First-principles data

According to HSE06 (partly with r2SCAN force constants) + T-matrix and Boltzmann transport, rhenium on the magnesium site in rock salt MgO (defect conc. 1E20/cm3, q = +2, 3 unpaired e⁻, excl. free-carrier scattering) (remark: the same calculation in r2SCAN missed its lab check on dopants that give free carriers; the defect's scattering is probably a little low; leaves out scattering by the defect's spin or reorientation) has a phonon thermal conductivity degradation (T = 300 K) of 34 % and an increase in thermal resistivity at 300 K of 9.4 m K/kW. According to r2SCAN + T-matrix and Boltzmann transport, platinum in an interstitial position in 3C-CSi in F-43m (+2 charge state, 1 × 10²⁰ defects per cm³, excluding phonon scattering by free carriers) (remark: this method missed its lab check on dopants that give free carriers; the defect's scattering is probably a little low; may not be converged in the phonon mesh) has a phonon thermal conductivity degradation (T = 300 K) of 74 % and an increase in thermal resistivity at 300 K of 5.7 m K/kW. At the HSE06 (partly with r2SCAN force constants) + T-matrix and Boltzmann transport level, Si on O's site in bixbyite In2O3 in Ia-3 (charge +4, Si relaxed off the site, like an interstitial beside a vacancy, no free-carrier scattering, 1e20 defects/cm³) (remark: the same calculation in r2SCAN missed its lab check on dopants that give free carriers; the defect's scattering is probably a little low) shows a phonon thermal conductivity degradation (T = 300 K) of 50 % and an increase in thermal resistivity at 300 K of 77 m K/kW. According to r2SCAN + T-matrix and Boltzmann transport, platinum on the zinc site in B4 OZn (charge -1, 1 unpaired electron, Pt relaxed off-site, free carriers not scattering phonons, 1e20 cm⁻³ defects, average over directions) (remark: this method missed its lab check on dopants that give free carriers; the defect's scattering is probably a little low; leaves out scattering by the defect's spin or reorientation) has a phonon thermal conductivity degradation (T = 300 K) of 59 % and an increase in thermal resistivity at 300 K of 29 m K/kW. According to PBEsol (partly with r2SCAN force constants) + T-matrix and Boltzmann transport, As on Al's site in wurtzite AlN in P63mc (charge -1, 1 unpaired electron, no free-carrier scattering, 1e20 defects/cm³, averaged over directions) (remark: the same calculation in r2SCAN missed its lab check on dopants that give free carriers; the defect's scattering is probably a little low; leaves out scattering by the defect's spin or reorientation; from a small supercell, whose images affect the defect strongly) has a phonon thermal conductivity degradation (T = 300 K) of 70 % and an increase in thermal resistivity at 300 K of 7.5 m K/kW. According to HSE06 (partly with r2SCAN force constants) + T-matrix and Boltzmann transport, Ir on C's site in C in Fd-3m (charge -1, no free-carrier scattering, 1e20 defects/cm³) (remark: the same calculation in r2SCAN missed its lab check on dopants that give free carriers; from a small supercell, whose images affect the defect strongly; the force constants are rough) has a phonon thermal conductivity degradation (T = 300 K) of 85 % and an increase in thermal resistivity at 300 K of 2.2 m K/kW. According to PBEsol (partly with r2SCAN force constants) + T-matrix and Boltzmann transport, lanthanum on the beryllium site in wurtzite BeO in P63mc (defects of charge +1 at 1×10²⁰ cm⁻³, no scattering by free electrons or holes, mean over crystal directions) (remark: the same calculation in r2SCAN missed its lab check on dopants that give free carriers; the defect's scattering is probably a little low) has a phonon thermal conductivity degradation (T = 300 K) of 68 % and an increase in thermal resistivity at 300 K of 5.7 m K/kW.